When the gas-phase reaction Ga(NHtBu)3 → Ga(NH2)(NHtBu)2 + Me2C=CH2 is calculated with transition-state theory on ωB97M(2)//PBE0-D3(BJ) (remark: not checked against measurements), the log10(k∞/s⁻¹) at 200 °C is -17.5, the log10(k∞/s⁻¹) at 300 °C is -12.1 and the log10(k∞/s⁻¹) at 400 °C is -8.4.

We ran transition-state theory on r²SCAN-D4//PBE0-D3(BJ) on the gas-phase reaction Hf(NMe2)3(StBu) → Hf(NMe2)3(SH) + Me2C=CH2 (remark: not checked against measurements) and found that its log10(k∞/s⁻¹) at 200 °C is -6.6, its log10(k∞/s⁻¹) at 300 °C is -2.9 and its log10(k∞/s⁻¹) at 400 °C is -0.4.

When the gas-phase reaction AsH2(vinyl) → AsH3 + C2H2 is calculated with transition-state theory on ωB97M(2)//PBE0-D3(BJ) (remark: not checked against measurements), the log10(k∞/s⁻¹) at 200 °C is -27.5, the log10(k∞/s⁻¹) at 300 °C is -20.4 and the log10(k∞/s⁻¹) at 400 °C is -15.4.

We ran transition-state theory on ωB97M-V//PBE0-D3(BJ) on the gas-phase reaction Mo(OiPr)6 → Mo(OH)(OiPr)5 + propene (remark: not checked against measurements) and found that its log10(k∞/s⁻¹) at 200 °C is -11.3, its log10(k∞/s⁻¹) at 300 °C is -7.0 and its log10(k∞/s⁻¹) at 400 °C is -3.9.

When the gas-phase reaction AsH2(NHtBu) → AsH2(NH2) + Me2C=CH2 is calculated with transition-state theory on ωB97M-V//PBE0-D3(BJ) (remark: not checked against measurements), the log10(k∞/s⁻¹) at 200 °C is -18.2, the log10(k∞/s⁻¹) at 300 °C is -12.7 and the log10(k∞/s⁻¹) at 400 °C is -8.7.

When the gas-phase reaction SiH3(NC4H8) → SiH2 + pyrrolidine (NC4H8: pyrrolidino) is calculated with transition-state theory on CCSD(T)//PBE0-D3(BJ) (remark: not checked against measurements; the saddle lies below the separated products), the log10(k∞/s⁻¹) at 200 °C is -17.4, the log10(k∞/s⁻¹) at 300 °C is -11.9 and the log10(k∞/s⁻¹) at 400 °C is -8.1.

When the gas-phase reaction La(iPr)3 → LaH(iPr)2 + propene is calculated with transition-state theory on ωB97M-V//PBE0-D3(BJ) (remark: not checked against measurements; the saddle lies below the separated products), the log10(k∞/s⁻¹) at 200 °C is 5.8, the log10(k∞/s⁻¹) at 300 °C is 7.2 and the log10(k∞/s⁻¹) at 400 °C is 8.1.

When the gas-phase reaction SnMe3(NEtMe) → SnHMe3 + MeN=CHMe is calculated with transition-state theory on ωB97M-V//PBE0-D3(BJ) (remark: not checked against measurements), the log10(k∞/s⁻¹) at 200 °C is -14.1, the log10(k∞/s⁻¹) at 300 °C is -9.3 and the log10(k∞/s⁻¹) at 400 °C is -5.9.

We ran transition-state theory on PBE0-D3(BJ) on the gas-phase reaction Ge(OiPr)4 → Ge(OH)(OiPr)3 + propene (remark: not checked against measurements) and found that its log10(k∞/s⁻¹) at 200 °C is -12.3, its log10(k∞/s⁻¹) at 300 °C is -7.7 and its log10(k∞/s⁻¹) at 400 °C is -4.4.

We ran transition-state theory on PBE0-D3(BJ) on the gas-phase reaction Ti(NMe2)3(OMe) → TiH(NMe2)3 + HCHO (remark: not checked against measurements; the saddle lies below the separated products) and found that its log10(k∞/s⁻¹) at 200 °C is -15.1, its log10(k∞/s⁻¹) at 300 °C is -10.3 and its log10(k∞/s⁻¹) at 400 °C is -6.8.

We ran transition-state theory on CCSD(T)//PBE0-D3(BJ) on the gas-phase reaction SiH3(OEt) → SiH3(OH) + C2H4 (remark: not checked against measurements) and found that its log10(k∞/s⁻¹) at 200 °C is -16.0, its log10(k∞/s⁻¹) at 300 °C is -10.8 and its log10(k∞/s⁻¹) at 400 °C is -7.1.

We ran transition-state theory on CCSD(T)//PBE0-D3(BJ) on the gas-phase reaction AsH2(NMe2) → AsH3 + MeN=CH2 (remark: not checked against measurements) and found that its log10(k∞/s⁻¹) at 200 °C is -24.3, its log10(k∞/s⁻¹) at 300 °C is -17.7 and its log10(k∞/s⁻¹) at 400 °C is -13.1.